First-principles data

At the TASK level, the (311) surface of MoO2 (Fm-3m) (8.9 Å film) shows a largest single-site spin moment (m$_{max}$) of 1.988 Bohr magnetons.

According to DFT-r2SCAN, MnAt$_{2}$ (C2/m) has a largest single-site spin moment (m$_{max}$) of 4.634 Bohr magnetons.

At the DFT-HSE06 level, the (11-20) surface plane of cadmium cobalt fluoride (CdCo$_{2}$F$_{6}$) (P-31m) (film thickness 10.3 Å) shows a largest single-site spin moment (m$_{max}$) of 2.730 Bohr magnetons.

At the DFT-r2SCAN level, Na$_{12}$P$_{4}$SbSe$_{15}$ (R3m) shows a largest single-site spin moment (m$_{max}$) of 0.279 Bohr magnetons.

At the DFT-HSE06 level, the (010) surface of GdO2 (C2/m) (5.8 Å film) shows a largest single-site spin moment (m$_{max}$) of 6.931 Bohr magnetons.

According to DFT-r2SCAN, the (111) surface plane of rubidium rhenium chloride (Rb$_{2}$ReCl$_{6}$) (Fm-3m) (film thickness 5.7 Å) (remark: not the ground state) has a largest single-site spin moment (m$_{max}$) of 2.070 Bohr magnetons.

According to HISS, the (010) surface plane of silver manganese chromium sulfide (Ag$_{2}$MnCr$_{2}$S$_{6}$) (C2/m) (film thickness 15.4 Å) has a largest single-site spin moment (m$_{max}$) of 3.682 Bohr magnetons.

According to DFT-r2SCAN, potassium sodium osmium chloride (KNaOsCl$_{6}$) (P312) has a largest single-site spin moment (m$_{max}$) of 1.316 Bohr magnetons.

At the DFT-HSE06 level, the (101) surface plane of U$_{2}$N$_{2}$Te (I4/mmm) (film thickness 11.0 Å) shows a largest single-site spin moment (m$_{max}$) of 1.612 Bohr magnetons.

At the HSE03 level, a neutral O vacancy (next to 2 Nb and 1 Ti) in HfNb2TiO8 (C2) (36-atom cell) shows a largest single-site spin moment (m$_{max}$) of 0.675 Bohr magnetons.

According to DFT-PBEsol, the (11-20) surface plane of rubidium chromium fluoride (RbCrF$_{6}$) (R-3) (film thickness 3.8 Å) has a largest single-site spin moment (m$_{max}$) of 0.816 Bohr magnetons.

According to r2SCAN+rVV10, vanadium indium aluminum oxide (VIn$_{2}$AlO$_{6}$) (R3) has a largest single-site spin moment (m$_{max}$) of 1.633 Bohr magnetons.

According to DFT-r2SCAN, Ir$_{\mathrm{Sr}}$ in strontium copper oxide (SrCu$_{2}$O$_{2}$) (I4$_{1}$/amd) (25% Ir-doped) (remark: doubtful: the result may have an error that comes from the set-up or the analysis) has a largest single-site spin moment (m$_{max}$) of 1.158 Bohr magnetons.

According to HISS, the (11-20) surface plane of manganese nickel fluoride (MnNiF$_{6}$) (R-3) (film thickness 7.4 Å) has a largest single-site spin moment (m$_{max}$) of 2.747 Bohr magnetons.

According to DFT-HSE06, the (010) surface plane of gadolinium monosilicide (Pnma) (film thickness 3.8 Å) has a largest single-site spin moment (m$_{max}$) of 7.104 Bohr magnetons.

According to DFT-PBEsol, NiTeO$_{2}$ (P1) has a largest single-site spin moment (m$_{max}$) of 1.095 Bohr magnetons.

At the DFT-HSE06 level, the (100) surface of TiMnO4 (I-4m2) (5.6 Å film) shows a largest single-site spin moment (m$_{max}$) of 2.520 Bohr magnetons.

At the DFT (LDA) level, rhombohedral iron chlorine boracite shows a largest single-site spin moment (m$_{max}$) of 3.277 Bohr magnetons.

At the HISS level, the (100) surface plane of MnSr$_{2}$O$_{3}$Cl (P4/nmm) (film thickness 5.8 Å) shows a largest single-site spin moment (m$_{max}$) of 3.494 Bohr magnetons.

At the HISS level, O$_{\mathrm{N}}$ in manganese mononitride (I4/mmm) (1/16 substitution) shows a largest single-site spin moment (m$_{max}$) of 3.752 Bohr magnetons.

According to DFT-HSE06, Bi$_{\mathrm{Ca}}$ in monocalcium aluminate (P2$_{1}$/m) (1/4 substitution) (remark: doubtful) has a largest single-site spin moment (m$_{max}$) of 0.193 Bohr magnetons.

At the DFT (LDA) level, the (11-20) surface plane of cesium iron gallium fluoride (CsFeGaF$_{6}$) (P312) (film thickness 5.4 Å) shows a largest single-site spin moment (m$_{max}$) of 3.606 Bohr magnetons.

According to DFT-r2SCAN, the (010) surface plane of SmSeO$_{3}$Cl (Pnma) (film thickness 3.6 Å) has a largest single-site spin moment (m$_{max}$) of 4.895 Bohr magnetons.

According to DFT-HSE06, cobalt aluminum fluoride (CoAl$_{2}$F$_{9}$) (P-3m1) has a largest single-site spin moment (m$_{max}$) of 3.370 Bohr magnetons.